Calculated properties

* Sb4As2Te3 (P-3m1): r2SCAN+D4 formation energy 0.0 eV/atom
* orthorhombic CsTa14W2Si16N40 (Amm2, no. 38): r²SCAN formation energy -1.2 eV/atom
* monoclinic MgIn2(P2S6)2 (P2, no. 3): r2SCAN+rVV10 formation energy -0.6 eV/atom
* rhombohedral Cu5Sb4Te5 (R3m, no. 160): r²SCAN formation energy -0.1 eV/atom